Computed values

| crystal | symmetry | case | functional | calculated energy gap [eV] |
|---|---|---|---|---|
| VZr2S3Se3 | P3m1 | - | HSE06 | 0.00 |
| barium lanthanum tantalum oxide (Ba2LaTaO6) | C2/m | - | PBEsol | 3.56 |
| platinum palladium nickel silicide (PtPdNi2Si2) | P4mm | uniaxial strain ε = +1.6% along [001] | HSE06 | 0.00 |
| Pt3Se8 | R-3 | - | sX-LDA | 0.00 |